Formula	System	Functional	Remark	ΔE_rxn (species adsorbed separately) [eV]
the reaction CCHCHCHCCH2CH2CHO* → CCHCHCHCCH2CH2CO* + H* on Rh(111)	-	RPBE//rev-vdW-DF2	not checked against measurements	-0.75
reaction Ir(EtCp)(cod)* + H* → Ir(cod)* + EtCpH* on Ir(111)	EtCpH: 1-ethylcyclopentadiene, cod: 1,5-cyclooctadiene	rev-vdW-DF2	this method puts whole depositions too far uphill	-2.45
elementary step SiH₂Cl* → SiH₂* + Cl* at the Co/Si-terminated (100) surface of CoSi	-	RPBE//rev-vdW-DF2	not checked against measurements	0.10
the reaction Mo((CH3)3CNH)((CH3)3CN)(NH2)* + H* → Mo((CH3)3CN)(NH2)* + (CH3)3CNH2* on Mo/N-terminated β-Mo2N(001)	-	RPBE//rev-vdW-DF2	this method puts whole depositions too far uphill; the program warned about an electronic state	-0.27
reaction Ta(N(CH3)2)2* → Ta(N(CH3)2)* + N(CH3)2* on Al-terminated Al3Ta(110)	-	rev-vdW-DF2	this method puts whole depositions too far uphill	0.36
the reaction TiCl* → Ti* + Cl* on Al-terminated γ-TiAl(110)	-	r2SCAN+rVV10//rev-vdW-DF2	this method puts whole depositions too far uphill; the energy of spin polarization is rev-vdW-DF2's; the slab's lower magnetic state isn't used	1.01
reaction H2* → 2 H* on Ru(0001) precovered with 2.9 tmm per nm²	1.02 nm² cell, tmm: trimethylenemethane	optB88-vdW//rev-vdW-DF2	not checked against measurements; an adsorbed state may be short-lived	-0.50
*CH₃OH → *CH₃ + *OH on the Al-terminated (100) facet of RuAl	-	RPBE//rev-vdW-DF2	not checked against measurements	-1.71